{"compound": "gaseous AlHFCl", "system": "name: chlorofluorohydridoaluminium", "method": "B2GP-PLYP-D3(BJ)//ωB97X-D3(BJ)", "remark": "not checked against measurements", "adiabatic electron affinity [eV]": 0.69, "anion vertical detachment energy [eV]": 1.78}
{"compound": "gaseous InPhCl", "system": "name: chloro(phenyl)indium", "method": "ωB97M-V//ωB97X-D3(BJ)", "remark": "not checked against measurements", "adiabatic electron affinity [eV]": 2.43}
{"compound": "gaseous ZrF4(NMe3)", "system": "name: tetrafluoro(trimethylamine)zirconium", "method": "ωB97M-V//ωB97X-D3(BJ)", "remark": "not checked against measurements; the ion is at best metastable; a dipole-bound anion wouldn't show in this basis", "adiabatic electron affinity [eV]": -0.17}
{"compound": "gaseous B(CF3)2", "system": "name: bis(trifluoromethyl)boron", "method": "r²SCAN-D4//ωB97X-D3(BJ)", "remark": "not checked against measurements; a ground state's spin is unsure", "adiabatic electron affinity [eV]": 2.29, "anion vertical detachment energy [eV]": 2.59}
{"compound": "gaseous HCl", "system": "name: hydrogen chloride", "method": "CCSD(T)//ωB97X-D3(BJ)", "remark": "not checked against measurements; the ion is at best metastable", "adiabatic electron affinity (the anion is in loosely held pieces) [eV]": -0.67, "anion vertical detachment energy (the anion is in loosely held pieces) [eV]": 1.97}
{"compound": "gaseous TiCl(NMe2)", "system": "name: chloro(dimethylamido)titanium", "method": "CCSD(T)//ωB97X-D3(BJ)", "remark": "not checked against measurements; a ground state's spin is unsure; spin-contaminated", "adiabatic electron affinity [eV]": 0.80, "anion vertical detachment energy [eV]": 0.87}
{"compound": "gaseous AlEt2Cl", "system": "name: chlorodiethylaluminium", "method": "CCSD(T)//ωB97X-D3(BJ)", "remark": "not checked against measurements", "adiabatic electron affinity [eV]": 0.44, "anion vertical detachment energy [eV]": 1.35}
{"compound": "gaseous Co(PF3)2", "system": "name: bis(trifluorophosphine)cobalt", "method": "PBE0-D3(BJ)//ωB97X-D3(BJ)", "remark": "not checked against measurements; a ground state's spin is unsure", "adiabatic electron affinity [eV]": 1.19, "anion vertical detachment energy [eV]": 1.89}